LDA (VWN) predicts that CdCoO₂ [R3̄m] has a magnetic moment of 0.76 μ_B/atom.
MEAM (force field) predicts that PdNi [R3̄m] (under biaxial strain of +0.75% in the (0001) plane) has a strain-induced change in total energy of 1.484 meV atom⁻¹ and an average in-plane normal stress (+ tensile, − compressive) of 2.360 GPa.